DFT results

With HSEsol, we obtain for the (100) facet of titanium orthosilicate (TiSiO4) in Cmmm (9.4 Å thick layer) a computed E_gap of 2.17 eV.
Calculations on O4RuTi in Cmmm with DFT-PBE yield a V/N of 10.8 Å³ per atom.